Computed values

Formula & Case & Theory & Remark & Result \\
\hline
H–Ni pair (neutral atoms, isolated) & lowest-energy spin-unrestricted solution found & scalar-relativistic r2SCAN & - & twice the total spin projection (2S_z) at 1.2 Å 1 \\
amorphous HfO2 between TiN(001) electrodes & Ti atom (bonded to 1 O at 1.89 Å and 5 N at 2.05 to 2.16 Å; bonded to the added O; in the electrode's outer plane) at interstitial O (1.7 Å into the amorphous HfO2 from the electrode's outer plane) in a stack & LAK ΔSCF on r2SCAN geometries & atoms' shifts narrowly missed their lab check; one small model of the interface; the stack has a lower, rebuilt form; includes a wider rearrangement of the stack; atoms move off their sites & Ti 2p3/2 BE (vs. E$_F$, calibrated to one measured line) 455.23 eV; Ti 2p CLS vs. the average BE in the defect-free electrode interior 0.18 eV \\
CH$_3$NH$_2$* → CH$_3$* + NH$_2$* on the Mo/N-terminated β-Mo$_2$N(001) surface & - & harmonic transition-state theory on RPBE//rev-vdW-DF2 & - & log10 k$_{fwd}$ (s⁻¹) at 200 °C -9.9; log10 k$_{fwd}$ (s⁻¹) at 300 °C -5.8; log10 k$_{fwd}$ (s⁻¹) at 400 °C -2.9; base-10 logarithm of the per-site reverse rate constant in s⁻¹ at 300 °C and unit coverages -8.4; log10 of the fraction of gas-phase collisions with the surface that lead to reaction at 300 °C -16.7 \\
Ca atom inserted into amorphous SiBCN containing 8% H & q = 0, mean over supercells & DFT (r2SCAN) & the glass is a bond-switching model; the guest binds to a flaw of the glass in some cells & Bader charge of Ca in the initial-state minimum before the hop 1.57 e; net spin moment at the start of migration 0 μ_B; Ca nearest-neighbor distance before migration 2.30 angstrom; lattice strain energy of the amorphous network before the migration jump 2.80 eV \\